DFT results

- PbMnO<sub>2</sub> (R-3m): PBE+U largest local spin magnetic moment μ<sub>spin</sub> 4.600 μ_B
- BaLaFeTaO<sub>6</sub> (I-4), uniaxially strained by -1.6% along [100]: HSE06 largest local spin magnetic moment μ<sub>spin</sub> 3.660 μ_B
- H4CuO2F2 (C2/m): MS-PBEl largest local spin magnetic moment μ<sub>spin</sub> 0.771 μ_B, median optical transition energy E<sub>med</sub> 13.44 eV; vs experiment: ordered moment = 0.8 μB (for Cu, neutron diffraction)
- ZnMoF6 (R-3): LDA largest local spin magnetic moment μ<sub>spin</sub> 1.596 μ_B